First-principles data

Cs2AgYCl6 [Fm-3m], on the lattice of Cs2NaYCl6; PBEsol; mean distance to the nearest neighbour: 2.858 Å; mean distance from the Ag site to its 6 nearest neighbours: 2.710 Å
TaSSe, sheet, isotropic in-plane strain of +1%; PBE; mean distance to the nearest neighbour: 2.533 Å; height between the outermost atoms: 3.214 Å; shortest distance from Ta to its first shell of neighbours: 2.487 Å; longest distance from Ta to its first shell of neighbours: 2.627 Å
tetragonal TaNbC2 [P4/mmm], cell parameters taken from TaNbN2; r2SCAN; mean distance to the nearest neighbour: 2.203 Å; mean distance from the C site to its 6 nearest neighbours: 2.204 Å
hexagonal TaNb4P5 [P-6m2], +2% biaxial strain parallel to (0001), zero out-of-plane strain; PBEsol; mean distance to the nearest neighbour: 2.551 Å; shortest distance from Nb to its first shell of neighbours: 2.550 Å; longest distance from Nb to its first shell of neighbours: 2.553 Å
zinc-blende AlP [F-43m], +1.6% biaxial strain parallel to (110), zero out-of-plane strain; PBE; mean distance to the nearest neighbour: 2.403 Å; shortest distance from Al to its first shell of neighbours: 2.403 Å; longest distance from Al to its first shell of neighbours: 2.416 Å
tetragonal YBi2O4Cl [P4/mmm], +2.25% strain along [001], no Poisson relaxation; PBE; mean distance to the nearest neighbour: 2.424 Å; shortest distance from Bi to its first shell of neighbours: 2.253 Å; longest distance from Bi to its first shell of neighbours: 2.253 Å
VSnSe4, sheet, isotropic in-plane strain of -1.6%; PBEsol; mean distance to the nearest neighbour: 2.507 Å; height between the outermost atoms: 3.176 Å; shortest distance from Se to its first shell of neighbours: 2.453 Å; longest distance from Se to its first shell of neighbours: 2.705 Å
trigonal Ge2Y2Te5 [P-3m1], +1.5% biaxial strain parallel to (0001), zero out-of-plane strain; rVV10; mean distance to the nearest neighbour: 3.053 Å; shortest distance from Y to its first shell of neighbours: 3.009 Å; longest distance from Y to its first shell of neighbours: 3.274 Å
eta-Cu2In, cell parameters taken from Ni2In; PBE; mean distance to the nearest neighbour: 2.535 Å; mean distance from the Cu site to its first shell of neighbours: 2.746 Å
CsCl-type TaMo, sheared by +5.4% between the [001] and [110] axes; PBEsol; mean distance to the nearest neighbour: 2.699 Å; shortest distance from Mo to its first shell of neighbours: 2.699 Å; longest distance from Mo to its first shell of neighbours: 2.839 Å
orthorhombic Pt2Si [Pnma], cell parameters taken from Co2Si; PBEsol; mean distance to the nearest neighbour: 2.244 Å; mean distance from the Pt site to its 13 nearest neighbours: 2.497 Å
CoTi [Pm-3m], on the lattice of CoAl; PBEsol; mean distance to the nearest neighbour: 2.451 Å; mean distance from the Ti site to its 8 nearest neighbours: 2.451 Å
trigonal MoVS3Te [P3m1], +2.4% biaxial strain parallel to (0001), zero out-of-plane strain; PBE+D3(BJ); mean distance to the nearest neighbour: 2.451 Å; shortest distance from Te to its first shell of neighbours: 2.718 Å; longest distance from Te to its first shell of neighbours: 2.718 Å
monoclinic W3MoSe4Te3S [Pm], sheared by +1.12% between the [100] and [010] axes; PBE+D3(BJ); mean distance to the nearest neighbour: 2.547 Å; shortest distance from Se to its first shell of neighbours: 2.526 Å; longest distance from Se to its first shell of neighbours: 2.553 Å
hexagonal W2AlC [P6_3/mmc], cell parameters taken from V2AlC; r2SCAN; mean distance to the nearest neighbour: 2.220 Å; mean distance from the W site to its 3 nearest neighbours: 2.086 Å
monoclinic MnFeAs2O6 [Cm], +1% biaxial strain parallel to (001), zero out-of-plane strain; PBE; mean distance to the nearest neighbour: 1.863 Å; shortest distance from As to its first shell of neighbours: 1.842 Å; longest distance from As to its first shell of neighbours: 1.875 Å
MoTe2, sheet, -1% biaxial strain in its plane; PBE; mean distance to the nearest neighbour: 2.736 Å; height between the outermost atoms: 3.652 Å; shortest distance from Mo to its first shell of neighbours: 2.736 Å; longest distance from Mo to its first shell of neighbours: 2.736 Å
tetragonal TaNb3C2N2 [I4/mmm], -1.5% biaxial strain parallel to (001), zero out-of-plane strain; r2SCAN; mean distance to the nearest neighbour: 2.186 Å; shortest distance from Nb to its first shell of neighbours: 2.186 Å; longest distance from Nb to its first shell of neighbours: 2.249 Å
trigonal Ti2ZrCN2 [P3m1], +2% strain along [1-100], no Poisson relaxation; r2SCAN; mean distance to the nearest neighbour: 2.178 Å; shortest distance from C to its first shell of neighbours: 2.167 Å; longest distance from C to its first shell of neighbours: 2.281 Å
Ti2Te3S, sheet, +3% biaxial strain in its plane; PBEsol; mean distance to the nearest neighbour: 2.593 Å; height between the outermost atoms: 3.719 Å; shortest distance from S to its first shell of neighbours: 2.403 Å; longest distance from S to its first shell of neighbours: 2.409 Å
orthorhombic NbHf3O8 [C222], +2.4% strain along [100], no Poisson relaxation; PBEsol; mean distance to the nearest neighbour: 2.060 Å; shortest distance from Hf to its first shell of neighbours: 2.065 Å; longest distance from Hf to its first shell of neighbours: 2.117 Å
NaSc2AuO4 [C2/m], -2.4% uniaxial strain along [100], other dimensions held; PBE; mean distance to the nearest neighbour: 2.055 Å; shortest distance from Sc to its first shell of neighbours: 2.079 Å; longest distance from Sc to its first shell of neighbours: 2.183 Å
Li2VNbO6 [R3], on the lattice of Li2TaNbO6; PBEsol; mean distance to the nearest neighbour: 1.856 Å; mean distance from the V site to its 6 nearest neighbours: 1.933 Å
rhombohedral ZrNb3C4 [R-3m], +3% biaxial strain parallel to (0001), zero out-of-plane strain; PBE; mean distance to the nearest neighbour: 2.304 Å; shortest distance from Nb to its first shell of neighbours: 2.293 Å; longest distance from Nb to its first shell of neighbours: 2.298 Å
SnMgO2, sheet; PBE; mean distance to the nearest neighbour: 2.065 Å; height between the outermost atoms: 1.474 Å; lattice constant a: 3.934 Å; mean distance from the Mg site to its 4 nearest neighbours: 1.999 Å
trigonal Hg2SeTe [P3m1], +2.4% strain along [11-20], no Poisson relaxation; PBEsol; mean distance to the nearest neighbour: 2.718 Å; shortest distance from Te to its first shell of neighbours: 2.809 Å; longest distance from Te to its first shell of neighbours: 2.850 Å
KSrCO3F [P-6m2], on the lattice of KCaCO3F; PBE; mean distance to the nearest neighbour: 1.782 Å; mean distance from the Sr site to its 2 nearest neighbours: 2.248 Å
tetragonal Ba2ZrTiO6 [P4mm], -3% biaxial strain parallel to (110), zero out-of-plane strain; PBEsol; mean distance to the nearest neighbour: 2.100 Å; shortest distance from Ti to its first shell of neighbours: 1.827 Å; longest distance from Ti to its first shell of neighbours: 1.970 Å
hexagonal CuNi [P-6m2], cell parameters taken from PdNi; PBEsol; mean distance to the nearest neighbour: 2.590 Å; mean distance from the Cu site to its 12 nearest neighbours: 2.623 Å
Sn2Ge3Si3 [Pm], +2.4% biaxial strain in the (001) plane, other dimensions held; r2SCAN; mean distance to the nearest neighbour: 2.481 Å; shortest distance from Sn to its first shell of neighbours: 2.581 Å; longest distance from Sn to its first shell of neighbours: 2.658 Å
LaBi2AlO6 [R3], on the lattice of LaBi2FeO6; PBE; mean distance to the nearest neighbour: 2.095 Å; mean distance from the Al site to its 6 nearest neighbours: 2.012 Å
orthorhombic W3MoSe4Te4 [Pmm2], +3% biaxial strain parallel to (010), zero out-of-plane strain; PBE+D3(BJ); mean distance to the nearest neighbour: 2.614 Å; shortest distance from Mo to its first shell of neighbours: 2.569 Å; longest distance from Mo to its first shell of neighbours: 2.742 Å